Calculated properties

Task: estimate the PBEsol result for Sb substituting for S (site 1 of 2) in a sheet of TiS2I2 (1 in 12).
Answer: net spin magnetisation per cell 1 μ_B and maximum site-projected spin moment 0.159 μ_B

Q: What does HSE06 give for the Ag<sub>Na</sub> defect in trigonal KNaOsCl<sub>6</sub> (potassium sodium osmium chloride) [P312] (1 in every 6 substituted)?
A: The net spin magnetisation per cell is 12 μ_B and the maximum site-projected spin moment is 1.416 μ_B.

Q: What does rVV10 give for a neutral H vacancy (site 1 of 3) in Be2H3BO5 [P1] (33-atom cell)?
A: The net spin magnetisation per cell is 1 μ_B.

Task: estimate the r2SCAN result for Cr substituting for Ta in wolframite-type GaTaO4 [P2/c] (1 in 8).
Answer: net spin magnetisation per cell 1 μ_B and maximum site-projected spin moment 0.932 μ_B

Q: What does WC give for a neutral Rb vacancy in Rb2ScAgF6 [Fm-3m] (30-atom cell)?
A: The net spin magnetisation per cell is 1 μ_B and the maximum site-projected spin moment is 0.268 μ_B.

Task: estimate the LDA result for Mg substituting for Al (site 3 of 4) in Ga3Al5N8 [Pm] (1 in 10) (remark: doubtful: the moment doesn't fit the electron count, so bands are partly filled on this k-mesh).
Answer: net spin magnetisation per cell 0.525 μ_B and maximum site-projected spin moment 0.114 μ_B

Task: estimate the LDA result for P substituting for Te in CsAlTe2 [C2/c] (1 in 24).
Answer: net spin magnetisation per cell 1 μ_B and maximum site-projected spin moment 0.695 μ_B

Task: estimate the HSE06 result for the neutral Va<sub>Ti</sub> defect in tetragonal TiGeO<sub>4</sub> [I4<sub>1</sub>md] (supercell of 48 atoms) (remark: doubtful).
Answer: net spin magnetisation per cell 4 μ_B

Q: What does PBEsol give for the Ba<sub>Fr</sub> defect in trigonal FrK<sub>2</sub>F<sub>3</sub> (francium potassium fluoride) [P-3m1] (1 in every 9 substituted) (remark: doubtful)?
A: The net spin magnetisation per cell is 0.500 μ_B and the maximum site-projected spin moment is 0.012 μ_B.

Q: What does TASK give for the neutral Va<sub>Zn</sub> defect (6-fold site) in rhombohedral MgZn<sub>2</sub>WO<sub>6</sub> (magnesium zinc tungsten oxide) [R3] (supercell of 40 atoms)?
A: The net spin magnetisation per cell is 1.999 μ_B and the maximum site-projected spin moment is 0.180 μ_B.

Q: What does rev-vdW-DF2+U give for the neutral As<sub>Ga</sub> defect (site 1 of 5) in orthorhombic Ga<sub>5</sub>AlAs<sub>2</sub>Sb<sub>4</sub> [Pmm2] (supercell of 24 atoms)?
A: The net spin magnetisation per cell is 0.001 μ_B and the maximum site-projected spin moment is 0.000 μ_B.

Q: What does r2SCAN give for the Ta<sub>W</sub> defect in orthorhombic Sr<sub>2</sub>CaWN<sub>4</sub> (strontium calcium tungsten nitride) [Pmn2<sub>1</sub>] (1 in every 4 substituted)?
A: The net spin magnetisation per cell is 1 μ_B and the maximum site-projected spin moment is 0.332 μ_B.

Q: What does r²SCAN+D3(BJ) give for the neutral Va<sub>At</sub> defect (1-fold site) in triclinic HfAt<sub>4</sub> [P-1] (supercell of 30 atoms)?
A: The net spin magnetisation per cell is 1 μ_B and the maximum site-projected spin moment is 0.323 μ_B.

Task: estimate the sX-LDA result for the As<sub>S</sub> defect (site 5 of 5) in trigonal MgZn<sub>5</sub>S<sub>5</sub>Te [P3m1] (1 in every 15 substituted) (remark: doubtful).
Answer: net spin magnetisation per cell 1 μ_B

Task: estimate the vdW-DF-C09 result for the Mo<sub>Y</sub> defect in hexagonal Y<sub>2</sub>O<sub>3</sub> [P-3m1] (1 in every 12 substituted).
Answer: net spin magnetisation per cell 3 μ_B and maximum site-projected spin moment 2.331 μ_B

Q: What does r²SCAN+D3(BJ) give for the neutral Va<sub>Na</sub> defect in tetragonal NaCd<sub>2</sub>GaO<sub>4</sub> (sodium cadmium gallium oxide) [I-42m] (supercell of 40 atoms)?
A: The net spin magnetisation per cell is 0.925 μ_B and the maximum site-projected spin moment is 0.066 μ_B.

Task: estimate the PBEsol+SOC result for the neutral Va<sub>Mg</sub> defect in rhombohedral MgIn<sub>2</sub>HfO<sub>6</sub> (magnesium indium hafnium oxide) [R3] (supercell of 40 atoms).
Answer: net spin magnetisation per cell 1.998 μ_B, maximum site-projected spin moment 0.280 μ_B and maximum absolute local orbital moment 0.003 μ_B

Task: estimate the LDA result for the neutral Va<sub>I</sub> defect (next to 1 K, 3 Rb and 2 Tl) in monoclinic Rb<sub>2</sub>KTlI<sub>4</sub> (rubidium potassium thallium iodide) [P2/m] (supercell of 32 atoms).
Answer: net spin magnetisation per cell 1 μ_B and maximum site-projected spin moment 0.345 μ_B

Task: estimate the SOGGA result for the Br<sub>Cl</sub> defect in PbFCl-type GdOCl (1 in every 8 substituted).
Answer: net spin magnetisation per cell 56 μ_B and maximum site-projected spin moment 6.783 μ_B

Task: estimate the r2SCAN result for the neutral Va<sub>Cr</sub> defect in trigonal CrAlF<sub>6</sub> (chromium aluminum fluoride) [P-31c] (supercell of 48 atoms).
Answer: net spin magnetisation per cell 12 μ_B and maximum site-projected spin moment 2.372 μ_B

Task: estimate the LDA result for N substituting for O (6-fold site) in Ca4O3F2 [C2/m] (1 in 9).
Answer: net spin magnetisation per cell 1 μ_B and maximum site-projected spin moment 0.808 μ_B

Q: What does r2SCAN give for Mo substituting for U in LiCaUF8 [I-4] (1 in 4)?
A: The net spin magnetisation per cell is 4 μ_B and the maximum site-projected spin moment is 0.864 μ_B.

Q: What does PBEsol give for the Fe<sub>Zn</sub> defect in wurtzite ZnSe [P6<sub>3</sub>mc] (25% Fe substitution) (remark: doubtful: the moment doesn't fit the electron count, so bands are partly filled on this k-mesh)?
A: The net spin magnetisation per cell is 3.674 μ_B and the maximum site-projected spin moment is 3.134 μ_B.

Task: estimate the r²SCAN+rVV10 result for the Ta<sub>Ge</sub> defect in rhombohedral GeBi<sub>2</sub>Te<sub>4</sub> [R-3m] (1 in every 4 substituted).
Answer: net spin magnetisation per cell 3 μ_B and maximum site-projected spin moment 1.738 μ_B

Task: estimate the PBEsol result for the neutral Va<sub>Cl</sub> defect (next to 1 Mn) in tetragonal Fr<sub>2</sub>MnCl<sub>4</sub> (francium manganese chloride) [I4/mmm] (supercell of 28 atoms) (remark: doubtful).
Answer: net spin magnetisation per cell 0.044 μ_B and maximum site-projected spin moment 4.230 μ_B

Q: What does r²SCAN+rVV10 give for the Sc<sub>Y</sub> defect (6-fold site) in rhombohedral Y<sub>7</sub>FeI<sub>12</sub> (yttrium iron iodide) [R-3] (1 in every 14 substituted)?
A: The net spin magnetisation per cell is 2 μ_B and the maximum site-projected spin moment is 0.899 μ_B.

Task: estimate the r²SCAN+rVV10 result for the neutral Va<sub>Zn</sub> defect in trigonal ordered Cd<sub>0.75</sub>Zn<sub>0.25</sub>S<sub>0.5</sub>Te<sub>0.5</sub> [P3m1] (supercell of 32 atoms) (remark: doubtful).
Answer: net spin magnetisation per cell 0.222 μ_B and maximum site-projected spin moment 0.064 μ_B

Task: estimate the r2SCAN result for the neutral Va<sub>N</sub> defect in cubic K<sub>2</sub>NaCoN<sub>6</sub>O<sub>12</sub> [Fm-3] (supercell of 44 atoms).
Answer: net spin magnetisation per cell 1 μ_B and maximum site-projected spin moment 0.375 μ_B

Q: What does r²SCAN+D3(BJ) give for the Nb<sub>Zr</sub> defect in orthorhombic K<sub>2</sub>Li<sub>2</sub>ZrTe<sub>4</sub> (potassium lithium zirconium telluride) [C222] (1 in every 4 substituted)?
A: The net spin magnetisation per cell is 1 μ_B and the maximum site-projected spin moment is 0.729 μ_B.

Task: estimate the optB88-vdW result for the Sn<sub>V</sub> defect in orthorhombic NiVO<sub>4</sub> (nickel vanadium oxide) [Imma] (1 in every 6 substituted) (remark: doubtful: the moment doesn't fit the electron count, so bands are partly filled on this k-mesh).
Answer: net spin magnetisation per cell 4.159 μ_B and maximum site-projected spin moment 0.657 μ_B

Q: What does PBEsol+SOC give for the N<sub>S</sub> defect (site 2 of 3) in γ-Li<sub>3</sub>PS<sub>4</sub> (1 in every 16 substituted)?
A: The net spin magnetisation per cell is 0.999 μ_B, the maximum site-projected spin moment is 0.379 μ_B and the maximum absolute local orbital moment is 0.004 μ_B.

Task: estimate the PBEsol result for the Co<sub>Fe</sub> defect in a sheet of YFeF<sub>6</sub> (yttrium iron fluoride) (25% Co substitution).
Answer: net spin magnetisation per cell 19 μ_B and maximum site-projected spin moment 4.053 μ_B